Simulation summary

Hf5S7Se3 (Cm) by rVV10 (remark: doubtful) → mean electron effective mass 0.58 m_e
GaAl₂AsSb₂ (#8) by DFT-PBEsol → mean electron effective mass 0.18 m_e
CuInSe₂ (#121) by PBEsol+D3(BJ) → mean electron effective mass 0.26 m_e; vs observed: CuInSe2 (I-42d): electron mass = 0.09 m_e (approximate)
orthorhombic Bi₂SiO₅ (#36) by DFT-PBEsol (remark: doubtful) → mean electron effective mass 0.55 m_e
Rb2In2Se3S (Pm) by AK13 (remark: doubtful) → mean electron effective mass 0.57 m_e
Bi₂Sb₄Se₃Te₆ (#8), atomically thin sheet, 1 layer by HSE06+D3(BJ) → mean electron effective mass 0.11 m_e
CoFCl (#11), atomically thin sheet, 1 layer by mTASK (remark: doubtful) → mean electron effective mass 8.88 m_e
CsRb₂LaF₆ (#12) by DFT-PBEsol → mean electron effective mass 0.54 m_e
Cs2GeCl4Br2 (I4/mmm) by SCAN → mean electron effective mass 0.56 m_e
HfSnS₄ (#15), atomically thin sheet, 2 layers by r2SCAN+rVV10 → mean electron effective mass 0.45 m_e
GeBi2Se4 (Cm) by r2SCAN+rVV10 → mean electron effective mass 0.60 m_e
Sr₄BiBr₅ (#12) by r2SCAN+D4 → mean electron effective mass 0.37 m_e
ordered Cd₀.₈Hg₀.₂Se₀.₂Te₀.₈ (#44) by HSE12 → mean electron effective mass 0.09 m_e
TaGaOCl4 (C2), sheet, 3 layers by r2SCAN+rVV10 → mean electron effective mass 0.76 m_e
ordered AlP₀.₄Sb₀.₆ (#44) by DFT-r2SCAN → mean electron effective mass 0.36 m_e
ordered Cs₀.₅Rb₀.₅BrF (#107) by MS1 → mean electron effective mass 1.41 m_e
ordered Rb₀.₅K₀.₅HI₂ (#97) by AM05 → mean electron effective mass 0.31 m_e
Sc3CuO6 (P-1) by DFT-r2SCAN → mean electron effective mass 1.55 m_e
W₃S₂Te₂Se₂ (#44) by r2SCAN+rVV10 (remark: doubtful: the gap is so narrow that the bands may be inverted) → mean electron effective mass 0.40 m_e
NaLiTeF6 (P312) by DFT-r2SCAN → mean electron effective mass 1.69 m_e
InSnBr₃ (#148) by PBEsol+SOC (remark: doubtful) → mean electron effective mass 0.70 m_e
ordered Ga₀.₆Al₀.₄P₀.₂As₀.₈ (#8) by TM (remark: doubtful) → mean electron effective mass 0.35 m_e
Cs₂AuH₅ (#107) by DFT-r2SCAN → mean electron effective mass 0.78 m_e
RbLi₂BiCl₆ (#148) by EV93 → mean electron effective mass 1.25 m_e
Bi₂Se₂Te (#160), atomically thin sheet, 1 layer by HISS → mean electron effective mass 0.13 m_e
PbSnSSe (Pm) by DFT-r2SCAN → mean electron effective mass 0.21 m_e
ordered WS₁.₅Te₀.₂₅Se₀.₂₅ (#6) by rev-vdW-DF2 (remark: doubtful) → mean electron effective mass 0.66 m_e
InGa3Se4 (P2/m), sheet, 1 layer by r2SCAN-L → mean electron effective mass 0.18 m_e
YSc₂H₃I₆ (#8) by optB86b-vdW (remark: doubtful) → mean electron effective mass 1.28 m_e
ordered Zn₀.₇₅Cd₀.₂₅Se₀.₁₂₅Te₀.₈₇₅ (#25) by DFT (LDA) → mean electron effective mass 0.06 m_e
RhTeCl (C2/m), sheet, 1 layer by r2SCAN+D3(BJ) → mean electron effective mass 0.44 m_e
Pb2CdSTe2 (P-3m1) by MS1 → mean electron effective mass 0.20 m_e